{"formula": "Fe-doped, O-deficient tetragonal ZrO2 (P42/nmc) with Fe on 6.25% of cation sites and compensating vacancies on 1.56% of O sites", "case": "cell and ions relaxed to zero stress, single Zr30Fe2O63 SQS cell", "xc": "PBEsol", "remark": "not checked against measurements; the cell is held, and may deform if free", "mean optical permittivity": 5.70}
{"formula": "monoclinic HfO2", "case": "hafnium monovacancy, spin state with total moment 1 μB for defect charge -3 and 0 μB for defect charge -4", "xc": "DD-r2SCAN", "remark": "one charge is never the lowest (negative U); the host also self-traps holes; such values missed their lab check", "vertical emission energy if radiative (hole capture at charge -4) [eV]": 0.99, "vertical photoionization energy (hole release from charge -3) [eV]": 4.11}